Computed values

crystal	symmetry	case	method	remark	result
beta-Si$_3$N$_4$	P6$_3$/m	phosphorus-phosphorus pair (PSi–PSi), net spin moment: 0 μB for charge +2, 1 μB for charge +1	HISS	one charge is never the lowest (negative U); the pair isn't bound at some charges; such barriers missed their lab check, and real ones can be far lower	E$_b$,p (classical, CC diagram, q = +1 before capture) 0.50 eV; Marcus barrier for hole capture in charge state +1 0.70 eV
zinc-blende ZnSe	F-43m	Cl on Se's site next to a vacancy of Zn, in its lowest form at each charge	DFT-HSE06	not checked against measurements	lowest principal value of the defect elastic dipole, q = -1, Fermi energy at the valence-band maximum (expansion positive) -4.2 eV; intermediate principal value of the force dipole tensor (elastic dipole, positive for dilation of the crystal) in the -1 charge state, E$_F$ at the valence band top -4.2 eV; highest principal component of the elastic dipole tensor, P$_{max}$ (charge state -1, Fermi level at the valence band maximum, positive for expansion of the host) -3.3 eV
monoclinic ZrO$_2$	-	nitrogen-lanthanum pair (NO–LaZr), charge +3, spin 1/2, on the O site with 3 Zr at a mean 2.09 Å, about C1 symmetry, nucleus: Zr with 7 O at 2.04 to 2.44 Å, 3.41 Å from the atom with the most spin	DFT-HSE06	the isotropic part lacks core polarization	b(⁹¹Zr) (axial hf coupling, A∥ = a + 2b) -1.59 MHz
a-In–Ga–Zn–O with cation ratio In:Ga:Zn = 5:1:6	-	In atom (bonded to 6 O; 2.78 Å from the defect) at interstitial H (charge +1; as a hydroxyl; nearest metals In at 2.6 Å, Zn at 2.7 Å, In at 2.8 Å, In at 2.8 Å and Ga at 2.9 Å)	HSE06 on r²SCAN geometries	such values missed their lab check, which had only other elements; a learned potential made the glass; the sign means little, as η is near 1	quadrupole coupling constant C_Q of ¹¹⁵In 223 MHz
zinc-blende ZnS	F-43m	Na on Zn's site next to a vacancy of S, in its lowest form at each charge	DD-r²SCAN	not checked against measurements	lowest principal value of the defect elastic dipole, q = +1, Fermi energy at the valence-band maximum (expansion positive) 7.6 eV; intermediate principal value of the force dipole tensor (elastic dipole, positive for dilation of the crystal) in the +1 charge state, E$_F$ at the valence band top 10.0 eV; highest principal component of the elastic dipole tensor, P$_{max}$ (charge state +1, Fermi level at the valence band maximum, positive for expansion of the host) 10.0 eV
protonolysis reaction TaH$_3$F$_2$(g) + H$_2$(g) → TaH$_4$F(g) + HF(g)	-	-	ωB97X-D3(BJ)	-	R_Ta–F (reacting bond in reactant 1) 1.86 Å; Mayer bond order in reactant 1 of the Ta–F bond involved in the reaction 1.06; Hirshfeld stockholder charge of the first reactant's tantalum atom 0.73 e; H-H bond length (reacting bond, second reactant) 0.76 Å; Mayer bond order of the reacting H–H bond in the second reactant 1.00
Rh(EtCp)(chd) adsorbed on Rh(211) precovered with 7.9 NH per nm²	-	1.78 nm² cell, chd: 1,3-cyclohexadiene	rev-vdW-DF2	-	longest C–C bond in the adsorbed species 1.54 Å; longest rhodium-carbon bond length in the adsorbate 2.32 Å
pristine molybdenum (110) substrate	-	O atom (bonded to C and Ti, and to 2 Mo of the surface) of intact adsorbed Ti(OiPr)4, surface coverage 0.65 nm⁻²	r²SCAN on r²SCAN+rVV10 geometries	-	Bader atomic charge q(O) in the electronic ground state -1.23 e; Bader charge on O in the core-hole state, including the charge of the hole -0.78 e; adsorbate Bader electron gain in the core-hole state (overstates charge transfer) 0.58
O-decorated Σ3(112)/[1$\bar{1}$0] STGB in fcc-Al	-	interstitial solute, areal density 5.12 nm⁻²	PBEsol + Landauer transport	the same calculation in r2SCAN missed its lab check on pure metals' clean boundaries; the solute changed the boundary's structure; may not be converged	increase in resistance-area product over the clean boundary 0.237 fΩ m²; specific resistance 0.533 fΩ m²; average reflection probability R 44.3 %; Landauer G/A 0.8325 ×10¹⁵ S/m²
diffusion of the pair of substitutional S and a vacancy on Co sites in bulk CoSi2	-	-	DFT-PBEsol	the same calculation in r2SCAN missed its lab check; a path might leave an antisite behind	energy barrier for migration 2.34 eV
exchange reaction RhF$_6$(g) + Ga(CH$_3$)$_3$(g) → Rh(CH$_3$)F$_5$(g) + Ga(CH$_3$)$_2$F(g)	-	-	PBE0-D3(BJ)//ωB97X-D3(BJ)	not checked against measurements; one step's saddle wasn't found in DFT	enthalpy of TS 1 of 2 at 298 K relative to the separated reactants, quartet surface -288.8 kJ/mol
ferroelectric orthorhombic (Pca2_1) Hf$_{0.5}$Zr$_{0.5}$O$_2$(111) sandwiched between short-circuited Rh(111) electrodes	-	6 cation planes thick, ordered alloy, fcc Rh strained to fit the film, abrupt single-domain model, polarization counted from cubic fluorite, with 1 O removed for each outermost cation at its top interface, polarized away from the top interface, at the interface that the polarization points away from	r²SCAN+rVV10	not checked against measurements	areal density of contacts between zirconium in the film and rhodium in the electrode 19.9 per nm²; smallest interatomic separation between film-side Zr and electrode-side Rh 2.51 Å; average Zr(film)–Rh(electrode) bond length 3.08 Å
wurtzite Al$_{0.67}$Sc$_{0.33}$N(0001) thin-film capacitor with its top and bottom Mo(110) electrodes shorted together	-	8 cation planes thick, ordered alloy with zigzag chains of the rarer cation, at +2% biaxial strain, bcc Mo strained to fit the film, abrupt single-domain model	HSE06 band edges on the r²SCAN+rVV10 line-up	this method missed its lab check; the electrode is strained by up to 5.7%	electron barrier Φ$_e$ at the interface with negative bound polarization charge 1.10 eV; electron Schottky barrier height with polarization pointing toward the interface 1.35 eV; hole Schottky barrier height with polarization pointing away from the interface 2.60 eV; hole barrier height for polarization directed toward the interface 2.36 eV
AuAl$_2$ intermetallic	Fm$\bar{3}$m	bromine interstitial migration	RPBE + harmonic transition-state theory on rescaled r²SCAN geometries and vibrations	not checked against measurements; the lowest interstitial has a host atom off its site, which may take a high barrier to reach; in the undisturbed crystal it would dissolve less, bind to vacancies much more strongly and perhaps move faster; the barrier differs much at the rougher settings that chose the path; most of the impurity would be trapped at vacancies, so a measured diffusivity would be lower; reaching this path from the most stable site may cost more	base-10 logarithm of the diffusivity D (m²/s) at 100 °C -14.2; base-10 logarithm of the diffusivity D (m²/s) at 400 °C -11.1; base-10 logarithm of the diffusivity D (m²/s) at 800 °C -9.7; activation energy for diffusion from the Arrhenius slope at 400 °C 0.51 eV; log₁₀[D₀/(m² s⁻¹)] at 400 °C -7.3
ZrSi$_2$ (zirconium silicide)	Cmcm	freestanding 0.73-nm-thick (001)-oriented thin film, 4-atomic-layer-thick film	PBEsol on rescaled r²SCAN geometries	-	electronic density of states at the Fermi energy, N(E$_F$) 0.382 states/(eV atom)
a Se vacancy with added H near the interface of amorphous Al2O3 on monolayer WSe2	-	1.6 Å into the monolayer WSe2 from interface 1	HSE06+D3(BJ)	one site in one model; the passivant doesn't stay bonded at the defect; includes a wider rearrangement of the stack; the defect moves or rebonds away from this site; its depth differs with its charge; this method missed its lab check	ε(+1/0) − E$_{VBM}$ (monolayer WSe$_2$) 0.99 eV; ε(0/-1) − E$_{VBM}$ (monolayer WSe$_2$) 1.20 eV